Computed values

* ZrAlSc₄N₄ [No. 194], (101̄8) slab: r²SCAN+rVV10 specific surface energy 2.16 J m-2
* AlGaAu [No. 216], (100) slab: r²SCAN work function φ 4.60 eV
* Pt₃W [No. 12]: r²SCAN heat of formation -0.31 eV atom⁻¹
* Ga₁₁Li₅Sb₆SiSe₉S₃ [No. 1]: G0W0@r²SCAN (with r²SCAN's spin-orbit coupling added) calculated spin-orbit-corrected G0W0 minimum direct gap 2.09 eV, lowest direct bandgap relative to the fundamental bandgap (one-shot GW with spin-orbit interaction) 0.00 eV
* PdRu₃Ge₄ [No. 146]: a learned potential, on a structure that the potential relaxed and DFT didn't volume of the MLFF-optimized structure without DFT optimization 14.23 Å^3/atom, E_f (MLIP energy and geometry, not DFT-relaxed) -0.317 eV atom⁻¹, MLIP energy above competing phases (MLIP-relaxed structure, no DFT relaxation) 88 meV/atom
* Nb₂Sn₂O₇ [No. 13]: r²SCAN mean atomic volume 15.7 Å^3/atom
* FeSn(BO3)2 [R-3]: r²SCAN+U bulk modulus B_0 162 GPa
* AlCoGeO₅ [No. 2], (102̄) slab, without spin polarization: r²SCAN IP 6.22 eV
* TeO2 [C2/c]: r²SCAN+rVV10 bulk modulus B_0 44 GPa; vs experiment: TeO2 (tetragonal, P41212): bulk modulus 44.92 GPa (293 K, adiabatic, Hill average from single-crystal constants, ultrasonic pulse)
* TiCuSn [P63mc], (10-12) surface, slab: large: r²SCAN r²SCAN ΔE_ads(H) -0.79 eV
* Sc₁₀C₄O₇ [No. 2]: r²SCAN magnetization M 0.00 μ_B/atom
* Lu₂GeO₅ [No. 15], (001) slab: r²SCAN specific surface energy 1.20 J m-2
* Sc₆Na₂S₉ [No. 162]: r²SCAN mean atomic volume 20.4 Å^3/atom
* ScGdRb₂O₄ [No. 57]: r²SCAN crystal density 5.63 g/cm^3, decomposition energy ΔE_d (compound minus competing phases) 19 meV/atom, E_coh 5.49 eV atom⁻¹
* Nb₃AgS₆ [No. 193]: r²SCAN shear modulus of elasticity 27 GPa, modulus of elasticity 72 GPa
* ZrLa₂PbO₇ [No. 74]: r²SCAN magnetization M 0.00 μ_B/atom